Simulation summary

In8La2Sr3Ba3 (space group I4/mmm) by HSE06 (remark: doubtful: the cell and its end members may not have kept one structure) => formation energy referenced to the P4/mmm phases of Sr3LaIn4 and Ba3LaIn4 1.512 meV/atom